CoPd$_{2}$ (Pnma) by PET-OMat-S (machine-learned potential) -> atomic volume 14.0 Å3/atom
C6H8F4Hg2N2 (P-1) by rVV10 -> lowest zone-center optical phonon frequency (negative if imaginary) 39.99 cm-1